Simulation summary

- ScCo3GeC (P6/mmm): r2SCAN meta-GGA volume-normalized absorption cross section of a small nanosphere in water (400–700 nm) 14 μm²/μm³, volume-normalized absorption cross section of a small nanosphere in water (700–1350 nm) 4.4 μm²/μm³
- MgRhPdCu (F-43m): r2SCAN meta-GGA volume-normalized absorption cross section of a small nanosphere in water (400–700 nm) 17 μm²/μm³, volume-normalized absorption cross section of a small nanosphere in water (700–1350 nm) 5.4 μm²/μm³
- PdAu2Zn4 (Cmmm): r2SCAN meta-GGA volume-normalized absorption cross section of a small nanosphere in water (400–700 nm) 25 μm²/μm³, volume-normalized absorption cross section of a small nanosphere in water (700–1350 nm) 2.1 μm²/μm³
- ScIrPdAl (F-43m): r2SCAN meta-GGA volume-normalized absorption cross section of a small nanosphere in water (400–700 nm) 22 μm²/μm³, volume-normalized absorption cross section of a small nanosphere in water (700–1350 nm) 6.2 μm²/μm³
- hcp Tc: r2SCAN meta-GGA volume-normalized absorption cross section of a small nanosphere in water (400–700 nm) 7.7 μm²/μm³, volume-normalized absorption cross section of a small nanosphere in water (700–1350 nm) 3.0 μm²/μm³
- Hf3NiBe2Al3 (P-62m): r2SCAN meta-GGA volume-normalized absorption cross section of a small nanosphere in water (400–700 nm) 13 μm²/μm³, volume-normalized absorption cross section of a small nanosphere in water (700–1350 nm) 3.8 μm²/μm³
- Pt4Ag (R-3m): r2SCAN meta-GGA volume-normalized absorption cross section of a small nanosphere in water (400–700 nm) 14 μm²/μm³, volume-normalized absorption cross section of a small nanosphere in water (700–1350 nm) 2.4 μm²/μm³
- ScCo2AlC (Cmcm): r2SCAN meta-GGA volume-normalized absorption cross section of a small nanosphere in water (400–700 nm) 16 μm²/μm³, volume-normalized absorption cross section of a small nanosphere in water (700–1350 nm) 5.4 μm²/μm³
- Ti2RhAu (P4/mmm): r2SCAN meta-GGA volume-normalized absorption cross section of a small nanosphere in water (400–700 nm) 16 μm²/μm³, volume-normalized absorption cross section of a small nanosphere in water (700–1350 nm) 4.7 μm²/μm³
- CuGaAl (F-43m): r2SCAN meta-GGA volume-normalized absorption cross section of a small nanosphere in water (400–700 nm) 11 μm²/μm³, volume-normalized absorption cross section of a small nanosphere in water (700–1350 nm) 4.9 μm²/μm³
- Hf10NbAlSb4 (I422): r2SCAN meta-GGA volume-normalized absorption cross section of a small nanosphere in water (400–700 nm) 15 μm²/μm³, volume-normalized absorption cross section of a small nanosphere in water (700–1350 nm) 5.3 μm²/μm³
- Sc6AsSe5 (C2/m): r2SCAN meta-GGA volume-normalized absorption cross section of a small nanosphere in water (400–700 nm) 23 μm²/μm³, volume-normalized absorption cross section of a small nanosphere in water (700–1350 nm) 18 μm²/μm³
- La3Ag4Si4 (Immm): r2SCAN meta-GGA volume-normalized absorption cross section of a small nanosphere in water (400–700 nm) 12 μm²/μm³, volume-normalized absorption cross section of a small nanosphere in water (700–1350 nm) 4.7 μm²/μm³
- Ti3CoZn2 (P4/mmm): r2SCAN meta-GGA volume-normalized absorption cross section of a small nanosphere in water (400–700 nm) 12 μm²/μm³, volume-normalized absorption cross section of a small nanosphere in water (700–1350 nm) 4.7 μm²/μm³
- NaInGe (F-43m): r2SCAN meta-GGA volume-normalized absorption cross section of a small nanosphere in water (400–700 nm) 7.4 μm²/μm³, volume-normalized absorption cross section of a small nanosphere in water (700–1350 nm) 4.1 μm²/μm³
- SnAsSe3 (P6_3mc): r2SCAN+rVV10 volume-normalized absorption cross section of a small nanosphere in water (400–700 nm) 8.9 μm²/μm³, volume-normalized absorption cross section of a small nanosphere in water (700–1350 nm) 2.4 μm²/μm³